{"formula": "monoclinic SnCa2Se3", "sg": "C2/m, #12", "case": "H at an interstitial site (H(i))", "xc": "r²SCAN, against HSE06's band edges", "defect's donor level, below the conduction-band bottom [eV]": 1.48, "defect's acceptor level, above the valence-band top [eV]": 0.89, "defect's deepest level, from the nearer band edge [eV]": 0.89, "formation energy of interstitial H⁺ at the valence-band top [eV]": 1.10}
{"formula": "tetragonal GaCo2Ta2Sb", "sg": "I-42d, #122", "xc": "DFT-HSE06", "calculated least direct gap [eV]": 1.44}
{"formula": "trigonal Bi4Sn2Pt3Rh3", "sg": "P-3m1, #164", "xc": "r²SCAN+rVV10", "shear modulus [GPa]": 40, "Young's modulus [GPa]": 109}
{"formula": "Cs3Ag3Sb2", "sg": "R-3m", "xc": "r²SCAN+rVV10", "calculated band gap [eV]": 1.48}
{"formula": "monoclinic HgF2·H2O", "sg": "P21/c, #14", "xc": "DFT-r2SCAN", "volume [Å³/atom]": 11.0}
{"formula": "pyrochlore Ta2Hg2O7", "case": "(110) face", "xc": "r²SCAN+rVV10", "ionization energy [eV]": 4.96}
{"formula": "Li2BiCu4O8", "sg": "P2/c", "xc": "DFT-r2SCAN", "density [g/cm³]": 5.77, "energy above competing phases [meV/atom]": 102, "cohesive energy [eV/atom]": 3.93, "states at Fermi level [per eV per atom]": 0.12}
{"formula": "tetragonal SrBaSb", "sg": "I4/mmm, #139", "case": "(101) face", "xc": "r²SCAN+rVV10", "work function [eV]": 2.28}